Calculated properties

Calculations on the (100) Cs3H2F surface (space group I4/mmm, no. 139) (10.8 Å thick film) with GGA-PBEsol yield an electron affinity of 0.98 eV.

With HSE12s, we obtain for the (010) surface of CaZnAs (space group C2/m) (8.4 Å film) an electron affinity of 2.56 eV.